* Li2GaBO4 in I-4: r2SCAN formation energy per atom -2.4 eV/atom
* NbSbO4 in Pbcn: r2SCAN formation energy per atom -2.1 eV/atom
* Zr3ZnC in Cmcm: r2SCAN formation energy per atom -0.6 eV/atom
* CsSmSiS4 in P2_12_12_1: r2SCAN formation energy per atom -1.7 eV/atom
* HgCd4S5 in R3m: r2SCAN+rVV10 formation energy per atom -0.7 eV/atom
* Pm2HgSe in P4/mmm: r2SCAN formation energy per atom -1.3 eV/atom
* TaNi5Zn2 in I4/mmm: r2SCAN formation energy per atom -0.3 eV/atom
* MgIrIn4 in I4/mcm: r2SCAN formation energy per atom -0.3 eV/atom
* Sr24Hf6O35S in P1: r2SCAN formation energy per atom -3.2 eV/atom
* Sr2MoO5 in P1: HSE06 formation energy per atom -2.6 eV/atom
* V6SiC4 in Cmcm: r2SCAN formation energy per atom -0.6 eV/atom
* CsPbIBr2 (cesium lead iodide dibromide) in Pnma: r2SCAN+rVV10 formation energy per atom -1.4 eV/atom
* Ni2V4O9 in P-3c1: r2SCAN+rVV10 formation energy per atom -2.3 eV/atom
* PrB2O4Cl in P-1: HSE06 formation energy per atom -2.8 eV/atom
* SrCa4O5 in C2/m: r2SCAN formation energy per atom -3.2 eV/atom
* Mg2Zn5 in P6/mmm, no spin: r2SCAN formation energy per atom 0.0 eV/atom
* Cu2MgSiSeS3 in Cm: r2SCAN formation energy per atom -0.8 eV/atom
* Al7SbC32N16H32Br24 in C2: r2SCAN+D4 formation energy per atom -0.4 eV/atom
* KDyO2 in R-3m: r2SCAN formation energy per atom -3.0 eV/atom
* NdPt2Si2 in P4/nmm: r2SCAN formation energy per atom -1.2 eV/atom
* BiSbS3 in Pnma: r2SCAN+D4 formation energy per atom -0.4 eV/atom
* Ba3Al3N5 in P-1: r2SCAN+rVV10 formation energy per atom -1.2 eV/atom
* CaMg6Ga2 in P4/mmm: r2SCAN formation energy per atom -0.2 eV/atom
* GdLu3O6 in Ibca: r2SCAN formation energy per atom -3.8 eV/atom
* ZnPd7Se16O40 in P-1: HSE06+D3 formation energy per atom -0.7 eV/atom
* RbKO in R-3m: vdW-DF3-opt2 formation energy per atom -1.1 eV/atom
* GaSiS in R-3m: HSE06 formation energy per atom -0.5 eV/atom
* Hf5CuSb3 in P6_3/mcm: r2SCAN formation energy per atom -0.5 eV/atom
* V2B2O5 in P-1: r2SCAN+U formation energy per atom -2.5 eV/atom
* Ca2PF in Pmmn: r2SCAN formation energy per atom -2.4 eV/atom
* N2S4O2 in P-1: r2SCAN+rVV10 formation energy per atom -0.1 eV/atom
* Na2Ni3O5 in P-1: r2SCAN+U formation energy per atom -1.3 eV/atom